First-principles data

Calculations on the aqueous equilibrium [Ni(C3H4N2)(H2O)5]²⁺ + C3H4N2 ⇌ [Ni(C3H4N2)2(H2O)4]²⁺ + H2O (ligand, in any protonation state: imidazole) with r2SCAN-D4/SMD//B3LYP-D4 with no outer waters (remark: the same calculation in ωB97M-V/SMD missed its lab check; the method's mean absolute error on like measurements is 8.8 log units) yield a log10 of the binding constant at 25 °C of 3.3.